Calculations on C2ClNO (space group P-1) with MGGAC (remark: doubtful) yield a directionally averaged hole effective mass (harmonic mean) of 4.511 mₑ.
With vdW-DF-cx, we obtain for rhombohedral Te2Zr (space group R-3m) a density of states N(E) averaged over approximately EF ± 0.2 eV of 0.300 states/eV per atom.
Calculations on hexagonal CLi4SSr (space group P-6m2) with MACE-MPA-0 (machine-learned potential) (remark: without LO-TO splitting) yield a maximum zone-center phonon frequency (no LO-TO splitting) of 542 cm^-1.
Calculations on rhombohedral Co4Ir3 (space group R3m) (uniaxially strained by +1% along [1-100]) with PBEsol yield a calculated bandgap energy of 0.00 eV.
Calculations on tetragonal CaIn2Sb (space group P4/mmm) (3 GPa) with PBEsol (remark: doubtful) yield a mean magnitude of the group velocity on the Fermi surface of 7.632 10⁵ m/s.
Calculations on CaIn2Te4 (space group I422) with HSE06 yield a volume of 34.2 A^3/atom.
Calculations on tetragonal CaZn (space group P4/mmm) with optB88-vdW yield a density of states N(E) averaged over approximately EF ± 0.4 eV of 0.636 states/eV per atom.
With MACE-MPA-0 (machine-learned potential), we obtain for rhombohedral AsO6Y3 (space group R-3) (remark: without LO-TO splitting) a maximum zone-center phonon frequency (no LO-TO splitting) of 530 cm^-1.
Calculations on trigonal Cd5MgS2Te4 (space group P3m1) with r2SCAN yield a volume of 31.3 A^3/atom.
With PBEsol, we obtain for RbKZnSe (space group F-43m) (remark: doubtful) a VRH Poisson's ratio of 0.275.
Calculations on cubic perovskite F3NiTl (space group Pm-3m) with r2SCAN0 yield a maximum local spin moment of 1.831 μ_B.
With PET-OMAD-S (machine-learned potential), we obtain for Pt6GeSi2 (space group Fmmm) a volume of 15.6 A^3/atom.